compound  symmetry  case  theory  result
ZrMg6S8  Fm-3m  -  r²SCAN  mean on site force constant (Mg) 72 N/m; mean on site force constant (Zr) 180 N/m; mean on site force constant (S) 112 N/m
ScAgBaSe2S  Cmcm  electron carriers  r2SCAN with spin–orbit coupling  highest power factor over relaxation time (300 K) 5.3 ×10¹⁰ W/(m K² s); highest power factor over relaxation time (600 K) 17 ×10¹⁰ W/(m K² s); highest power factor over relaxation time (900 K) 27 ×10¹⁰ W/(m K² s)